heavily doped InSb (F-43m) with 1.56% substitution of In by Cd ([Cd] = 2.3×10²⁰ cm⁻³), periodic array of neutral dopants, at the undoped r2SCAN+rVV10 lattice, no spin-orbit coupling by TASK on r²SCAN geometries (remark: not checked against measurements) => energy of the VBM above the Fermi level for the undoped host at the same hole concentration, assuming rigid bands 0.134 eV, DOS(E_F) of the pristine host under equivalent rigid-band hole doping 2.6e+21 per eV per cm³
amorphous In-Zn oxide (In:Zn = 1:5), O atom (bonded to 1 In and 3 Zn; to 2 In and 3 Zn without the defect; 3.95 Å from the defect) at interstitial H (charge +1; as a hydroxyl; nearest metals Zn at 2.4 Å, Zn at 2.5 Å, Zn at 2.5 Å, Zn at 2.6 Å and Zn at 2.6 Å) by r²SCAN (remark: such values missed their lab check; a learned potential made the glass; includes a lasting rearrangement of the glass) => C_Q(¹⁷O) 2.45 MHz, asymmetry η_Q of the quadrupole coupling tensor 0.44
clean Si(001)-(2×1) surface, band of the scissor of GeH2 bonded to two Ge (mixed with the scissor of GeH2 bonded to Ge; one mode per cell) at the reacting site after the step Ge2H6(g) → Ge2H5* + H* (at the two atoms of one dimer (bare Ge and bare Ge)), 2.4 nm² cell by GGA-PBEsol (remark: the product may have lower forms) => harmonic frequency 812 cm-1
m-HfO2, Zr atom occupying a Hf lattice site neighboring interstitial O, charge +1, spin 1/2, about C1 symmetry, nucleus: Hf with 8 O at 2.04 to 2.78 Å, 2.78 Å from the atom with the most spin by HSE (remark: this charge is never the stable one) => net spin within the atom's Voronoi cell -0.003 electrons, integrated p spin density inside the atomic PAW sphere 0.001 electrons, N_d↑ − N_d↓ in the atom's PAW sphere -0.005 electrons
wurtzite ZnS containing 4.17 at.% calcium relative to total cations, stress-free, one quasi-random Zn46Ca2S48 cell, lowest unconstrained path found for polarization reversal in 48 formula units by GGA-PBEsol (remark: not checked against measurements) => ΔE_sw (switching barrier) 72.4 meV per formula unit
gas-phase reaction Hf(CH3)2Cp2 + SiH3OSiOSiH3 → Hf(Si(CH3)(OSiH3)2)(CH3)Cp2, second reactant: a molecular model of a twofold Si, which is a silylene; surface modeled: silica by ωB97M-V//ωB97X-D3(BJ) (remark: not checked against measurements) => enthalpy of activation at 298 K (singlet pathway, from separated reactants) -18.0 kJ/mol
BaZrO3 (perovskite) with vacancy concentrations of 1/8 V_Zr and 2/8 V_O per formula unit, lowest arrangement found, stress-free, space group Pm, pseudocubic axes a ≤ b ≤ c by PBEsol on r²SCAN+rVV10 geometries (remark: this method missed its lab check) => aa component of the electronic dielectric tensor 4.63, high-frequency relative permittivity ε_∞ in the b direction 4.63, cc component of the high-frequency dielectric tensor ε_∞ 4.61
cubic W (Pm-3n), interstitial Cl diffusion, under 1 bar each of HCl and H2, as if the solution stayed dilute and no compound formed by r²SCAN + harmonic transition-state theory (remark: not checked against measurements) => log10 permeability in atoms/(m·s) at 100 °C -95.7, log10 permeability in atoms/(m·s) at 400 °C -45.4, log10 permeability in atoms/(m·s) at 800 °C -21.9
amorphous oxide with a metal composition of In:Ga:Zn = 2:3:1, O atom (bonded to 2 Ga and 1 Zn; 2.60 Å from the defect) at interstitial H (charge -1; as H on metal; nearest metals Ga at 1.6 Å, Ga at 2.3 Å, Ga at 2.5 Å, Ga at 2.7 Å and Ga at 3.0 Å) by LAK on r²SCAN geometries (remark: such values missed their lab check; a learned potential made the glass; usually not the lowest form at this charge) => C_Q(¹⁷O) 4.34 MHz
interstitial hydrogen near the interface between amorphous HfO2 and the underlying amorphous SiO2, 0.1 Å into the amorphous HfO2 from interface 1, bonded to 1 O at charge +1, bonded to 1 Si at charge -1 by r²SCAN (remark: one site in one model; a metastable level in HSE06; the H stays a proton, with its electrons on the stack's own atoms; the same calculation in HSE06 missed its lab check) => (+1/0) charge transition level above the VBM of amorphous HfO2 4.12 eV
MnCl2 (bulk) (R-3m), etch reaction MnCl2(s) + en(g) → MnCl2(en)(g) (en = ethylenediamine) by HSE06-D3(BJ)//r²SCAN+rVV10 (remark: only r2SCAN+rVV10 has a lab check's verdict) => overall ΔE per removed atom 0.52 eV
amorphous Si3N4 with 4.3 NH2 and 4.3 NH per nm², etch step (*N)3Si(NH2) + HF(g) + NH3(g) → (*N)2SiF(NH2) + *NH + NH3(g) (HF breaking the Si-N back bond, with NH3 as the proton's relay), at the Si that starts bonded to N at 1.73, N at 1.73, N at 1.79 and N at 1.79 Å, whose 1.79 Å bond breaks, 1.16 nm² cell by HSE06-D3(BJ)//r²SCAN+rVV10 (remark: not checked against measurements; a better way to the gas may need less; its edge-sharing tetrahedra may be unusually reactive; one patch of a glass that a learned potential made; one site of one small amorphous model; other bonds change too; the product has a lower form; the surface is metastable, as it has a lower form) => desorption energy of the gas-phase product 0.32 eV